First-principles data

| Compound | Space group | Case | Method | Average distance from each atom to its closest neighbor [Å] | Separation of the film's two opposite outermost atomic planes [Å] | Minimum nearest-neighbour distance [Å] |
|---|---|---|---|---|---|---|
| CsMnP | P4/nmm | (100) surface, 9.5 Å film | DFT-PBEsol | 2.616 | 8.857 | 2.175 |